Simulation summary

r2SCAN+rVV10 run on 2×1 reconstruction of Si(100) with one NH2 and one H coadsorbed on each dimer and NH2 at the same end of every dimer in a row, reaction Si-H* + aniline → Si-NHPh* + H2, cell footprint 1.18 nm² (remark: not checked against measurements) finished: ΔEr for forming the adsorbed products from the non-interacting reactants = -0.56 eV, reaction energy between isolated reactants and isolated products = -0.52 eV, desorption energy E_des of the gas-phase product = 0.05 eV
HSE06 run on t-ZrO2, Co in an interstitial position, chemical potentials referenced to the elemental phases (remark: a lower state may be missing; a hybrid suits this metal reservoir poorly; not checked against measurements) finished: E_form (EF at midgap) = 1.09 eV, preferred defect charge q with the electron chemical potential at mid-gap = 2 e, formation energy at the VBM for charge state +6 = -11.54 eV, formation energy at the VBM for charge state +5 = -10.37 eV, formation energy at the VBM for charge state +3 = -6.90 eV, formation energy at the VBM for charge state +2 = -4.65 eV
r2SCAN run on amorphous mixed oxide of indium, gallium and zinc in the atomic proportions 2:1:3, In atom (neighbours O at 2.08, 2.13, 2.13, 2.15, 2.16 and 2.56 Å; nearest metal Zn at 2.99 Å; 4.53 Å from the defect) at an O vacancy holding one H (charge 0; as H on metal; the missing O was bonded to 1 In and 3 Zn; nearest metals Zn at 1.9 Å, Zn at 2.2 Å, In at 2.2 Å, Zn at 2.4 Å and Zn at 3.2 Å) (remark: a learned potential made the glass; it may ionize in a larger cell; this form is never the stable one in HSE06) finished: integrated s spin density within the atom's PAW sphere = 0.003 electrons, l = 1 projected spin population in the atom's PAW augmentation sphere = 0.003 electrons, d contribution to the atomic spin moment inside the PAW sphere = 0.001 electrons
scalar-relativistic r2SCAN run on an isolated pair of neutral Na and In atoms, lowest electronic state found, classical scattering by the repulsive part of the potential, In striking Na at rest, by laboratory energy (remark: not checked against measurements) finished: Sn at 599 eV = 598 eV Å², Sn at 1798 eV = 1070 eV Å², Sn at 5994 eV = 1740 eV Å², Sn at 17983 eV = 2480 eV Å²
HSE06 + Boltzmann transport with a constant mean free path run on Ba2Bi (I4/mmm), r2SCAN structure (remark: the same calculation in r2SCAN missed its lab check; without dispersion, so weakly bound layers or chains may lie too far apart; the mean Hall coefficient's sign depends on the scattering that is assumed; so anisotropic that a polycrystal's value can lie far from the mean) finished: low-field Hall coefficient R0 for H ∥ a at T = 295 K = -10.7 ×10⁻¹⁰ m³/C, initial slope dρ_H/dB of the ordinary Hall resistivity at 295 K for B ∥ c (negative if electron-like) = 0.266 ×10⁻¹⁰ m³/C, orientation-averaged normal Hall coefficient at 295 K (low field, negative for n-type conduction) = -7.02 ×10⁻¹⁰ m³/C
ωB97M-V without VV10//ωB97X-D3(BJ) run on gaseous Pt(acac)2, name: bis(acetylacetonato)platinum (remark: not checked against measurements) finished: mean static electronic polarizability volume α′ = 27.2 Å^3
HSE06 on r2SCAN geometries run on underdense amorphous InGaZnO4 of density 5.24 g/cm³, O atom (bonded to 1 In, 2 Ga and 1 Zn at 1.89 to 2.35 Å), pristine structure from quench run 5 (remark: such values missed their lab check; a learned potential made the glass) finished: ¹⁷O quadrupolar coupling constant C_Q = -2.78 MHz
transition-state theory on optB88-vdW//r2SCAN+rVV10 run on clean (0001) surface of ruthenium, tetrakis(dimethylamido)hafnium adsorbed on a full inhibitor layer of ethanethiol (bound by EtSH → C2H5S* + ½ H2; 6.3 per nm²), less one molecule per cell,, surface cell area 1.57 nm², p = 10 Pa (remark: not checked against measurements; with estimated vibrations) finished: log10 of the equilibrium site occupancy (fraction of sites) by the intact molecule at 250 °C, neglecting reactions = -8.2
RPBE//rev-vdW-DF2 run on the reaction Ta(NH2)I2* → Ta(NH)I2* + H* on N-terminated ε-TaN(10-11) finished: energy barrier for the surface reaction from the adsorbed initial state = 0.98 eV
PBEsol ΔSCF on r2SCAN+rVV10 geometries run on hydroxylated anatase TiO2(001), with 4.7 terminal OH per nm², O atom (in ClMoO2; bonded to Mo, and to Ti of the surface) of the adsorbed product of the step O-H* + MoO2Cl2 → O-MoO2Cl* + HCl, coverage 0.78 per nm² (remark: its lab check passed, but had no case like this; the real surface's full reconstruction is left out; the product may have lower forms) finished: binding energy Eb of the oxygen 1s level with respect to the vacuum level of the surface without adsorbates (calibrated to one measured line) = 536.23 eV, O 1s BE shift from the substrate signal = 0.55 eV
PBEsol run on Al3Ni (Pnma), antisite disorder, long-range order parameter 0.00, where 1 is ordered and 0 random (remark: the lattice partly rebuilt itself on relaxing; a cell changed shape, which a film might not allow) finished: typical Ni–Ni NN distance = 2.62 angstrom, typical nearest-neighbor distance from Ni to Al = 2.37 angstrom, typical Al–Al NN distance = 2.66 angstrom
r2SCAN + a Boltzmann size-effect model run on LiPtGa2 (#225), no grain boundaries, completely diffuse surface scattering, orientation average (remark: not checked against measurements; its bulk resistivity comes from a calculation that missed its lab check) finished: thin-film resistivity at 295 K and 5 nm thickness = 21.0 μΩ cm, thin-film resistivity at 295 K and 10 nm thickness = 15.9 μΩ cm, thin-film resistivity at 295 K and 20 nm thickness = 13.1 μΩ cm, thin-film resistivity at 295 K and 50 nm thickness = 11.5 μΩ cm
r2SCAN + Landauer transport run on RuAl (CsCl structure) Σ3 (112)[1-10] STGB containing Ag substituted for Ru, 4.59 at/nm² of solute (remark: this method missed its lab check on pure metals' clean boundaries; the solute hardly binds there; the solute's site lies off the boundary plane; may not be converged) finished: excess specific resistance relative to the clean boundary = 0.289 fΩ m², ASR (area-specific resistance) = 0.944 fΩ m², mean reflection coefficient for electrons = 56.3 %, Landauer conductance per unit area = 0.5969 ×10¹⁵ S/m²
r2SCAN+rVV10//rev-vdW-DF2 run on CH2CCH/MoSi2(10-11) (hexagonal phase, Si termination) (remark: the same calculation in rev-vdW-DF2 missed its lab check) finished: E_f (vs. CH4(g), H2(g)) = 2.97 eV
HSE06 on r2SCAN+rVV10 geometries run on Al0.75Sc0.25N:Y (8.33 cat%), layered hexagonal structure with the layers fixed flat, -1% biaxial strain relative to the wurtzite phase's (0001) plane, one Al32Sc12Y4N48 SQS cell (remark: this method missed its lab check) finished: computed VBM–CBM gap (counting any defect levels) = 2.6 eV
optB88-vdW//rev-vdW-DF2 run on CCC adsorbed on Ni/Si-terminated NiSi(111) (remark: the same calculation in rev-vdW-DF2 missed its lab check) finished: E_f (vs. CH4(g), H2(g)) = 5.32 eV